MnGa (R-3m) was studied in r2SCAN, where its single-axis rms displacement u_rms (Mn, 298 K) equals 0.079 Å and its single-axis rms displacement u_rms (Ga, 298 K) equals 0.099 Å.
BaSrV4N8 (P-31m) was studied in r2SCAN, where its single-axis rms displacement u_rms (Ba, 0 K) equals 0.038 Å, its single-axis rms displacement u_rms (Sr, 0 K) equals 0.043 Å, its single-axis rms displacement u_rms (V, 0 K) equals 0.037 Å and its single-axis rms displacement u_rms (N, 0 K) equals 0.060 Å.